DFT results

Formula  Symmetry  System  Method  Remark  Result
potassium tantalum niobium oxide (K2TaNbO6)  #160  2/2 superlattice  DFT-HSE06  -  volume 12.8 Å³ per atom
TaNbS4  P-3m1  2 + 2 superlattice  HSE06+D3(BJ)  -  volume 17.9 Å³ per atom
intermetallic CrCoCuIn  #129  1/1 superlattice  PBEsol+DMFT  -  largest lasting moment of a d shell in the paramagnet 3.548 μB; largest instantaneous moment of a d shell 3.788 μB
Zr4S5Se2Te  P3m1  -  r2SCAN+D3(BJ)  -  volume 24.6 Å³ per atom
ordered BaMg0.75Cd0.25  #229  -  DFT-PBEsol  -  volume 38.2 Å³ per atom
intermetallic CoIn2  #123  -  PBEsol+DMFT  -  calculated band gap 0.00 eV
ordered Mg2.5Cd2.5Y  #47  1/1 superlattice  DFT-r2SCAN  -  density 5.193 g/cm³; mean distance to the nearest neighbour 3.057 Å; lattice constant a 4.388 Å; lattice constant b 4.743 Å; lattice constant c 13.23 Å; mean distance from Mg to its 12 nearest neighbours 3.188 Å
CHf3NZr3  #143  1/1 superlattice  PET-OMAD-S (machine-learned potential)  -  elastic Debye temperature 327.8 K
CrSCl  -  sheet  r2SCAN+rVV10  doubtful  electron affinity 4.87 eV
intermetallic V6PdPt  #115  2/2 superlattice  GAM  -  density of states within about 0.4 eV of the Fermi level 1.364 states/eV per atom
As2BaIn4P2Sr3  #8  2/2 superlattice  DFT-PBEsol  -  formation energy -0.70 eV per atom
ordered Ta2.5Nb2.5Mn  #47  1/1 superlattice  DFT-r2SCAN  -  density of states within about 0.4 eV of the Fermi level 0.985 states/eV per atom